Computed values

formula & space group & system & functional & remark & result & expt. \\
\hline
tetragonal ClSbSr$_{4}$Te$_{2}$ & I4/mmm, No. 139 & ε$_{biax}$ = +1.2% in the (100) plane & PBEsol & doubtful & average electronic part of the relative permittivity 6.507; orientationally averaged refractive index in the long-wavelength limit 2.551 & - \\
monoclinic Li$_{2}$ScSe$_{4}$Y & P2/m, No. 10 & - & EV93 & - & average electronic part of the relative permittivity 6.888; orientationally averaged refractive index in the long-wavelength limit 2.624 & - \\
tetragonal Cu$_{2}$I$_{4}$Zn & P-42m, No. 111 & - & LDA & - & average electronic part of the relative permittivity 6.068; orientationally averaged refractive index in the long-wavelength limit 2.463 & - \\
Sr2BiInS5 & Cmc21 & - & r2SCAN & - & average electronic part of the relative permittivity 6.386; orientationally averaged refractive index in the long-wavelength limit 2.527 & - \\
trigonal Ba$_{3}$O$_{9}$SrTa$_{2}$ & P-3m1, No. 164 & ε$_{biax}$ = +1% in the (0001) plane & EV93 & - & average electronic part of the relative permittivity 4.250; orientationally averaged refractive index in the long-wavelength limit 2.062; birefringence (n$_{e}$ − n$_{o}$) -0.062 & - \\
rock salt PbTe & - & uniaxial strain ε = +1.5% along [110] & PBEsol & doubtful & average electronic part of the relative permittivity 30.07; orientationally averaged refractive index in the long-wavelength limit 5.484 & unstrained PbTe (Fm-3m): refractive index 5.73 (long-wavelength limit, n infinity); unstrained PbTe (rock-salt, Fm-3m): electronic permittivity 32.6 \\
tetragonal BaCl$_{4}$Sr & P4/nmm, No. 129 & periodic 2/2 multilayer & PBEsol & - & average electronic part of the relative permittivity 3.037; directionally averaged lattice thermal conductivity κ$_{L}$ at 300 K 1.925 W m⁻¹ K⁻¹; phonon thermal conductivity κ$_{ph}$ in the plane normal to c at 300 K 2.036 W m⁻¹ K⁻¹; lattice thermal conductivity κ$_{L}$ along c at 300 K 1.701 W m⁻¹ K⁻¹; lattice thermal conductivity (κ$_{xx}$ + κ$_{yy}$ + κ$_{zz}$)/3 at 300 K with one isotope per element 1.939 W m⁻¹ K⁻¹; orientationally averaged refractive index in the long-wavelength limit 1.743 & - \\
monoclinic Al$_{2}$CsRbS$_{4}$ & C2, No. 5 & - & r2SCAN+D4 & - & average electronic part of the relative permittivity 3.288; orientationally averaged refractive index in the long-wavelength limit 1.813 & - \\